Simulation summary

| crystal | space group | case | measured | functional | remark | work function [eV] |
|---|---|---|---|---|---|---|
| C54 titanium disilicide | - | (001) facet, 8.5 Å thick film | TiSi2 (Fddd): work function 4 eV | r²SCAN | - | 3.61 |
| WGeSi | Cmcm | (010) facet, 4.0 Å thick film | - | r²SCAN | - | 4.53 |
| Al2LaGe2 | P-3m1 | (11-20) facet, 6.5 Å thick film | - | GGA-PBEsol | - | 3.66 |
| WNbSi4 | Cmmm | (100) facet, 9.1 Å thick film | - | vdW-DF-cx | - | 4.08 |
| epsilon-iron monosilicide | - | (001) facet, 8.9 Å thick film | - | SCAN | doubtful | 4.64 |
| MoTi | - | (010) surface slab, ~9 Å thick ({110} of the parent cubic lattice), outermost Ti replaced by Cu | - | GGA-PBEsol | - | 4.35 |
| CuPt-ordered Ga2AsSb | R3m | (11-20) surface, 6.3 Å film | - | GGA-PBEsol | - | 4.81 |
| AgCo | R-3m | (10-10) facet, 4.7 Å thick film | - | r²SCAN | - | 4.49 |
| rock-salt hafnium monocarbide | - | (001) facet, 11.5 Å thick film | HfC (Fm-3m): work function 3.4 eV | GGA-PBEsol | - | 4.24 |
| L12 FeNi3 | Pm-3m | (111) facet, 8.2 Å thick film | - | BLYP | - | 4.52 |
| WC-type tantalum monocarbide | - | (11-20) facet, 7.6 Å thick film | TaC (Fm-3m): work function 3.7 eV (approximate, in vacuum) | GGA-PBEsol | - | 4.04 |
| TiCrH | Amm2 | (110) surface, 5.0 Å film | - | GGA-PBEsol | doubtful | 3.64 |
| Ta3CN2 | Amm2 | (010) facet, 18.4 Å thick film | - | GGA-PBE | - | 4.42 |
| hafnium metal (Hf) | - | (10-10) surface slab, thickness ≈ 11 Å | - | GGA-PBEsol | - | 3.98 |
| rock-salt ScC | Fm-3m | (001) surface, 18.5 Å film | - | r²SCAN | - | 4.32 |
| Hg2As3I | C2/c | (001) facet, 16.6 Å thick film | - | GGA-PBE | - | 4.38 |
| Ag2Cu3Al5 | C2/m | (010) surface, 6.2 Å film | - | revPBE+D3(BJ) | - | 4.44 |
| B2 W0.5Mo0.5 | Pm-3m | (110) facet, 8.9 Å thick film | - | LDA | - | 5.18 |
| W2MoS3Se3 | - | P substituting for Se (site 3 of 3) in a sheet, 11.1% P | - | GGA-PBEsol | doubtful | 5.46 |
| ordered Mg0.75Cd0.25 | - | (111) surface slab, about 13 Å thick, with tin in place of the outermost cadmium | - | GGA-PBEsol | doubtful | 3.73 |
| NbZr2N3 | P-3m1 | (10-10) facet, 5.6 Å thick film | - | GGA-PBE | - | 3.74 |
| niobium disulphide (NbS2) | - | ultrathin sheet | - | r²SCAN | - | 6.19 |
| SnSSe | - | F substituting for S in a sheet, 25% F | - | r²SCAN | doubtful | 5.08 |
| CoNiGeSi | Pmc21 | (010) surface, 5.8 Å film | - | GGA-PBE | - | 4.30 |